Calculated properties

| Crystal | Space group | System | Functional | Remark | Surface energy [J/m²] |
|---|---|---|---|---|---|
| Ti5O2 | C2/c | (112) surface | r2SCAN | - | 1.99 |
| AsTeSe4 | C2/m | (111) surface | r2SCAN+rVV10 | - | 0.28 |
| BaNiTeO6 | P312 | (10-11) surface, no spin | r2SCAN+U | may be polar | 1.05 |
| (001) lanthanum(III) selenite surface | Pnma | - | r2SCAN | - | 0.38 |